With WC, we obtain for Pb5Se4Te (I4/mmm) (remark: doubtful: the gap is so narrow that the bands may be inverted) a CBM effective mass of 0.12 m_0.
Calculations on Zn2SiGeP4 (I-4) with AK13 yield a CBM effective mass of 0.63 m_0.
With PBEsol, we obtain for CuCd2GaTe2S2 (C2) a CBM effective mass of 0.07 m_0.
Calculations on CaGeSeO6 (P312) with r2SCAN+D3(BJ) yield a CBM effective mass of 0.59 m_0.
With LDA, we obtain for a sheet of AlAsSiS (P3m1) (2L) a CBM effective mass of 0.61 m_0.
With r2SCAN+D3(BJ)-ATM, we obtain for SrPO3F (P21/c) a CBM effective mass of 0.49 m_0.
With r2SCAN+D3(BJ)-ATM, we obtain for InGeS3 (C2/m) a CBM effective mass of 0.31 m_0.
Calculations on In3Ga3STe5 (Cm) with r2SCAN+D4 yield a CBM effective mass of 0.40 m_0.
Calculations on Ag2BeSiSe4 (I-4) with WC yield a CBM effective mass of 0.13 m_0.
With PBEsol, we obtain for CdAg2SiS3Se (Cm) a CBM effective mass of 0.15 m_0.
Calculations on Rb2ZrCl2I4 (C2/m) with PBEsol (remark: doubtful) yield a CBM effective mass of 1.30 m_0.
Calculations on a sheet of Sb2S3 (P21/m) (1 layer) with r2SCAN+rVV10 yield a CBM effective mass of 0.17 m_0.